DFT results

Compound; Space group; Theory; Result
CoPdSi₂; P2₁; SevenNet-0 (machine-learned potential); lowest ω_opt(Γ) (< 0 if imaginary) 93.21 1/cm
Cs2O6BrCl; Cm; MACE-MPA-0 (machine-learned potential); lowest ω_opt(Γ) (< 0 if imaginary) 32.17 1/cm
Li2NbBiO6; R-3; PBEsol; "lowest ω_opt(Γ) (< 0 if imaginary) 127.3 1/cm; orientationally averaged electronic relative permittivity εr,∞ 6.574; zero-frequency electronic refractive index (directional average) 2.564"
PdNiGe2; Pmn21; SevenNet-0 (machine-learned potential); lowest ω_opt(Γ) (< 0 if imaginary) 58.58 1/cm
NaLiS2; C2/m; PBEsol; lowest ω_opt(Γ) (< 0 if imaginary) 117.5 1/cm
Ti₂WSi₆; C2/m; PET-MAD-S 1.6 (machine-learned potential); lowest ω_opt(Γ) (< 0 if imaginary) 140.0 1/cm
ZnSnO3; C2/m; rigid-ion Morse (force field); lowest ω_opt(Γ) (< 0 if imaginary) 84.62 1/cm
In₂PSb; P3m1; PBEsol; lowest ω_opt(Γ) (< 0 if imaginary) 34.85 1/cm